DFT results

crystal  space group  theory  remark  formation energy referenced to the I4̄ phases of Zn₂SnSiAs₄ and Zn₂SnSiP₄ [meV per atom]
Zn2SnSiAs3P  P1  PBEsol+U  doubtful: it includes the strain energy of another functional's geometry  2.727